Computed values

We ran DFT (PBEsol) on a F interstitial (F_i) in 4H-CSi in P6_3mc, no. 186 (4H polytype, charge -1) (remark: from a small supercell, whose images affect the defect strongly) and found that its smallest eigenvalue of the on-site force-constant matrix of F is 13.7 eV/Å², its intermediate principal value of the onsite force-constant tensor Φii of the fluorine atom is 15.8 eV/Å² and its on-site force constant of F along the stiffest direction is 15.8 eV/Å².

When a F interstitial (F_i) in InP (charge -1) is calculated with DFT (r2SCAN), the isotropic on-site force constant of F is 4.1 eV/Å².